optPBE-vdW gives KVSe₂(112̄0) (P6₃/mmc, No. 194) (3.5-Å-thick slab) (remark: doubtful: it includes the strain energy of another functional's geometry) a surface energy of 0.4 J/m2.

r2SCAN predicts that Hf on the Ga site in InGaZnO₄ (R3m, No. 160) (1 of 4 replaced) has a lattice constant a of 3.359 Å, a lattice constant c of 26.07 Å, a mean distance from the doped site to its 5 nearest neighbours of 2.015 Å and a change in volume per atom of 4.160 %.

PBEsol gives BeCuS₂ (P4̄m2, No. 115) a volume of 15 Å³/atom.

MACE-MPA-0 (machine-learned potential) predicts that LuVO₄(001) (P2/c, No. 13) (10.1-Å-thick slab) has a surface energy of 0.6 J/m2.

HSE06 gives LaCoPoO₆ (P312, No. 149) a theoretical band gap of 2.4 eV.

HSE06 predicts that Rb₂CdO₂ (Pbcn, No. 60) has a theoretical band gap of 2.6 eV.

PET-OMat-S (machine-learned potential) predicts that Zr₃TiFe₄H₄ (Fmm2, No. 42) has a volume of 11 Å³/atom.

PET-MAD-S 1.6+D3(BJ) (machine-learned potential) predicts that CaMg₅P₄ (P3̄m1, No. 164) has a bulk modulus of 64 GPa.

TPSS gives PdF₃ (R3̄c, No. 167) a density of states within about 0.4 eV of the Fermi level of 0.521 states/eV per atom.

HSE06 gives the (110) surface of IrRhZnGa (F-43m) (6.3 Å film) a theoretical band gap of 0.0 eV.

MS-PBEl gives TiSnPtS4Se2 (Cm) (remark: doubtful: it includes the strain energy of another functional's geometry) an energy of mixing from Sn2PtS4Se2 and Ti2PtS4Se2 in the Cm structure of 14.56 meV/atom.

r2SCAN predicts that NbCr₂W₂ (Cm, No. 8) has a formation energy of 0.2 eV/atom.

r2SCAN gives U₂Ni₃Al (P6₃/mmc, No. 194) a density of states within about 0.4 eV of the Fermi level of 1.142 states/eV per atom, a spin polarisation near the Fermi level of 14.51 % and a largest spin moment on one atom of 1.283 μB.

r2SCAN predicts that a neutral O vacancy (next to 1 Te and 2 V) in NiTe2V2O10 (P-1) (30-atom cell) has a net spin moment of the cell of 4 μB and a largest spin moment on one atom of 1.646 μB.

SCAN+rVV10 gives Ta on the Sr site in tetragonal perovskite SrHfO₃ (1 of 8 replaced) a theoretical widest gap near the Fermi level of 3.144 eV and a theoretical gap between filled and empty levels of 0.714 eV. When undoped SrHfO3 (cubic perovskite, Pm-3m) is measured, the band gap is 6.1 eV.

HSE06 predicts that P on the Te site in HgZn₃S₃Te (P3m1, No. 156) (1 of 4 replaced) (remark: doubtful) has a theoretical widest gap near the Fermi level of 0.695 eV, a net spin moment of the cell of 0.000 μB and a largest spin moment on one atom of 0.000 μB.